DFT results

| Compound | Space group | Method | Mean atomic volume [Å3/atom] |
|---|---|---|---|
| strontium copper zinc fluoride SrCuZnF6 | C2, no. 5 | r2SCAN+U | 14 |
| intermetallic ZrRhPdCu | F-43m, no. 216 | r²SCAN | 15 |
| manganese hafnium oxide MnHfO3 | R-3, no. 148 | r2SCAN+U | 12 |
| Y2NICl2 | C2/m, no. 12 | r2SCAN+rVV10 | 27 |